{"compound": "LaPtI", "space_group": "P-3m1", "method": "MACE-MPA-0+D3(BJ) (machine-learned potential)", "ΔHf [eV atom⁻¹]": -1.42}
{"compound": "Rb2N3I", "space_group": "P4/mbm", "method": "rMS-RPBEl", "ΔHf [eV atom⁻¹]": -0.50}
{"compound": "HfSnSe2Te2", "space_group": "Pm", "method": "HSE06+D3(BJ)", "ΔHf [eV atom⁻¹]": -0.72}
{"compound": "Mo2SiP", "space_group": "P4mm", "method": "r2SCAN-L", "ΔHf [eV atom⁻¹]": -0.33}